crystal	case	functional	remark	ΔH of reaction at 298 K [kJ/mol]
the gas-phase abstraction Cu(hfac)(cod) + OH → Cu(cyclo[CH2CH2CHCHCH2CHCHCH])(hfac) + H2O	cod: 1,5-cyclooctadiene, hfac: hexafluoroacetylacetonate	r²SCAN-D4//ωB97X-D3(BJ)	the same calculation in ωB97M-V missed its lab check on transition metals' reaction enthalpies	-140.7